Simulation summary

With HSE06, we obtain for the O interstitial near the SiO2/4H-SiC(11-20) interface (7.4 Å into 4H-SiC from interface 2, bonded to 1 C + 2 Si at charge +2 and to 4 Si at charge -2) (remark: one site in one model) a net spin moment (charge state 0) of 0.00 μB, a length of the O atom's shortest bond, to C (charge state 0) of 1.395 Å and an intrinsic atomic orbital (IAO) charge of the O atom (charge state 0) of -0.65 e.

With HSE06, we obtain for a regular O atom (as a self-trapping site) near the interface of amorphous HfO2 on amorphous SiO2 (4.6 Å deep in the a-HfO2 layer measured from interface 2, bonded to 2 Hf) (remark: one site in one model) a net spin moment (charge state 0) of 0.00 μB.